Cr(CO)6 adsorbed on the bare (0001) facet of Ru, molecular adsorption, coverage 0.99 nm⁻² by vdW-DF2 (remark: at best metastable, as a reacted form is lower in r2SCAN+rVV10) => shortest bond from adsorbate C to surface Ru 2.13 Å